According to PBEsol on rescaled r²SCAN geometries, interstitial O paired with Ru substituting for Rh in elemental rhodium in No. 225 (108-site supercell) (remark: not checked against measurements; only an order of magnitude, with no vibrational entropy) has a log10 of the equilibrium pairing constant (the pairs' concentration over the product of the lone atoms', all per host atom, in dilute solution at 100 °C) of 2.5 and a log10 of the equilibrium pairing constant (the pairs' concentration over the product of the lone atoms', all per host atom, in dilute solution at 400 °C) of 1.8.
At the PBEsol on rescaled r²SCAN geometries level, the F-N complex (off-center substitutional F at the Mo site, interstitial N) in molybdenum in No. 229 (108-site supercell) (remark: not checked against measurements; may include binding to the vacancy beside F; the interaction reaches far, so further shells and periodic images may matter; only an order of magnitude, with no vibrational entropy) shows a log10 of the equilibrium pairing constant (the pairs' concentration over the product of the lone atoms', all per host atom, in dilute solution at 100 °C) of 25.2 and a log10 of the equilibrium pairing constant (the pairs' concentration over the product of the lone atoms', all per host atom, in dilute solution at 400 °C) of 13.7.